Computed values

Crystal, System, Method, Remark, Mean Born dynamical charge of yttrium in the a direction [e], Average Born effective charge of Y along the b axis [e], Mean Born effective charge Z*cc of Y [e], Mean Born dynamical charge of titanium in the a direction [e], Average Born effective charge of Ti along the b axis [e], Mean Born effective charge Z*cc of Ti [e]
rutile TiO2 supercell (8 formula units) containing 2 oxygen vacancies and 4 Y substituting for Ti, "lowest arrangement found, stress-free, space group P1, the ideal rutile cell's axes a ≤ b", GGA-PBEsol, not checked against measurements; the rutile cell is probably only metastable, 3.75, 3.75, 4.38, 4.28, 4.59, 4.29